Rb2Te3 (Pnma) by HSE06 hybrid DFT -> energy of formation -0.82 eV/atom
GeAsSe (C2/m) by rev-vdW-DF2 -> energy of formation -0.10 eV/atom